Simulation summary

W5SnSi9 (Fmm2) by PET-OMat-S (machine-learned potential) => arithmetic mean of the Voigt and Reuss shear moduli 142.9 GPa, Young's modulus (Voigt–Reuss–Hill average) 347.1 GPa
CdZnSe2 (P-4m2, #115) by MACE-MPA-0 (machine-learned potential) => arithmetic mean of the Voigt and Reuss shear moduli 17.82 GPa, Young's modulus (Voigt–Reuss–Hill average) 47.48 GPa, elastic constant C11 76.95 GPa, elastic constant C12 21.73 GPa, elastic constant C13 40.99 GPa, elastic constant C33 63.96 GPa
ZnSe (zinc selenide) (P6_3mc, #186), on the lattice of ZnS by PBE => arithmetic mean of the Voigt and Reuss shear moduli 22.37 GPa, Young's modulus (Voigt–Reuss–Hill average) 62.79 GPa, elastic constant C11 138.3 GPa, elastic constant C12 99.02 GPa, elastic constant C13 83.21 GPa [observed: unstrained ZnSe (F-43m): shear modulus 28.5 GPa (polycrystal), Young's modulus 69 GPa]
Ca2AsCl (P3m1, #156) by PBEsol => arithmetic mean of the Voigt and Reuss shear moduli 10.50 GPa, Young's modulus (Voigt–Reuss–Hill average) 28.72 GPa, elastic constant C11 61.79 GPa, elastic constant C12 21.43 GPa, elastic constant C13 23.18 GPa
MgAu2SiS4 (Pmn21) by PET-OMat-S (machine-learned potential) => arithmetic mean of the Voigt and Reuss shear moduli 8.10 GPa, Young's modulus (Voigt–Reuss–Hill average) 19.89 GPa, VRH Poisson's ratio 0.228, aggregate compressional wave velocity VP 2.125 km/s, transverse elastic wave velocity in the polycrystal 1.262 km/s, Debye temperature from elastic constants 145.4 K
Ag2NiSn (Pm, #6) by SevenNet-0 (machine-learned potential) => arithmetic mean of the Voigt and Reuss shear moduli 10.17 GPa, Young's modulus (Voigt–Reuss–Hill average) 29.22 GPa
B2 ZnTi (Pm-3m) by r²SCAN => arithmetic mean of the Voigt and Reuss shear moduli 55.00 GPa, Young's modulus (Voigt–Reuss–Hill average) 144.0 GPa, elastic constant C11 151.0 GPa, elastic constant C12 112.9 GPa, elastic constant C44 107.9 GPa, VRH Poisson's ratio 0.309
Ca3Ag3PAs2 (P-6, #174) by PET-OMat-S (machine-learned potential) => arithmetic mean of the Voigt and Reuss shear moduli 37.47 GPa, Young's modulus (Voigt–Reuss–Hill average) 93.30 GPa, elastic constant C11 107.4 GPa, elastic constant C12 34.06 GPa, elastic constant C13 38.51 GPa, elastic constant C33 112.0 GPa
Y2Re4GaGeC2 (Amm2, #38) by PET-OMat-S (machine-learned potential) => arithmetic mean of the Voigt and Reuss shear moduli 60.81 GPa, Young's modulus (Voigt–Reuss–Hill average) 164.4 GPa
YYbAl2O6 (P-3m1) by SevenNet-0 (machine-learned potential) => arithmetic mean of the Voigt and Reuss shear moduli 51.44 GPa, Young's modulus (Voigt–Reuss–Hill average) 138.0 GPa, elastic constant C11 187.8 GPa, elastic constant C12 105.3 GPa, elastic constant C13 122.5 GPa, elastic constant C33 248.8 GPa
InGaAlN3 (Cm, #8) by PET-MAD-S 1.6 (machine-learned potential) => arithmetic mean of the Voigt and Reuss shear moduli 95.08 GPa, Young's modulus (Voigt–Reuss–Hill average) 242.3 GPa
bct silicon (I4/mmm, #139) by GFN1-xTB (tight binding) => arithmetic mean of the Voigt and Reuss shear moduli 34.80 GPa, Young's modulus (Voigt–Reuss–Hill average) 90.84 GPa, elastic constant C11 120.8 GPa, elastic constant C12 52.87 GPa, elastic constant C13 49.51 GPa, elastic constant C33 157.1 GPa [observed: Si (Fd-3m): shear modulus 63.7 GPa (300 K); Si (diamond, Fd-3m): Young's modulus 160 GPa]